Calculated properties

[r2SCAN] K2GeWO6 in Fm-3m: binding energy of a hydrogen-like donor = 45.61 meV, orbital radius of a hydrogen-like donor = 4.4 Å, static permittivity that screens a point charge = 33.3
[r2SCAN] sodium lutetium oxide (NaLuO2) in R-3m, no. 166: binding energy of a hydrogen-like donor = 45.35 meV, orbital radius of a hydrogen-like donor = 12.2 Å, static permittivity that screens a point charge = 12.9
[r2SCAN] cubic perovskite strontium germanate: binding energy of a hydrogen-like donor = 7.14 meV, orbital radius of a hydrogen-like donor = 49.8 Å, static permittivity that screens a point charge = 20.4
[r2SCAN] gallium aluminum oxide (GaAlO3) in R3c, no. 161: binding energy of a hydrogen-like donor = 43.57 meV, orbital radius of a hydrogen-like donor = 13.7 Å, static permittivity that screens a point charge = 11.9